PbSb2O6-type strontium metaantimonate (under biaxial strain of -1.5% in the (0001) plane) was studied in GGA-PBE (remark: without LO-TO splitting), where its highest phonon wavenumber at q = 0 (without LO–TO splitting) equals 641 cm⁻¹.

NaLiTa2O6 (R3) was studied in GGA-PBEsol (remark: without LO-TO splitting), where its highest phonon wavenumber at q = 0 (without LO–TO splitting) equals 926 cm⁻¹.

Within GGA-PBE, LiInOTe (Pmm2) (-0.75% biaxial strain in the (001) plane) (remark: without LO-TO splitting) is found to have a highest phonon wavenumber at q = 0 (without LO–TO splitting) of 399 cm⁻¹.

ordered In0.5Ga0.5Sb (P3m1, trigonal) was studied in GGA-PBEsol (remark: without LO-TO splitting), where its highest phonon wavenumber at q = 0 (without LO–TO splitting) equals 205 cm⁻¹.

Within GGA-PBEsol, Au4FN (P-43m, cubic) (P = 2.5 GPa) (remark: without LO-TO splitting) is found to have a highest phonon wavenumber at q = 0 (without LO–TO splitting) of 688 cm⁻¹.

Ge7Si (Pmm2) (+3% biaxial strain in the (100) plane, other dimensions held) was studied in PET-MAD-S 1.6 (machine-learned potential) (remark: without LO-TO splitting), where its highest phonon wavenumber at q = 0 (without LO–TO splitting) equals 360 cm⁻¹.

ordered Mg0.4Zn0.6O (R3m, rhombohedral) was studied in rigid-ion Morse (force field) (remark: without LO-TO splitting), where its highest phonon wavenumber at q = 0 (without LO–TO splitting) equals 710 cm⁻¹.

Within PET-OMat-S (machine-learned potential), Sn5Si7 (Cm) (remark: without LO-TO splitting) is found to have a highest phonon wavenumber at q = 0 (without LO–TO splitting) of 445 cm⁻¹.

Within MEAM (force field), the Ti-Co compound TiCo (Pm-3m, cubic) ((001) plane strained biaxially by +1.5%, remaining dimensions unchanged) (remark: without LO-TO splitting) is found to have a highest phonon wavenumber at q = 0 (without LO–TO splitting) of 301 cm⁻¹.

Within PET-OMat-S (machine-learned potential), Ti3ZrNb2N6 (titanium zirconium niobium nitride) (P3m1, trigonal) (remark: without LO-TO splitting) is found to have a highest phonon wavenumber at q = 0 (without LO–TO splitting) of 557 cm⁻¹.

Within GGA-PBEsol, FeTeSe (Pmn21) (remark: without LO-TO splitting) is found to have a highest phonon wavenumber at q = 0 (without LO–TO splitting) of 296 cm⁻¹.

Pb3ZrTi2Se9 (lead zirconium titanium selenide) (P-3m1, trigonal) was studied in MACE-MPA-0 (machine-learned potential) (remark: without LO-TO splitting), where its highest phonon wavenumber at q = 0 (without LO–TO splitting) equals 276 cm⁻¹.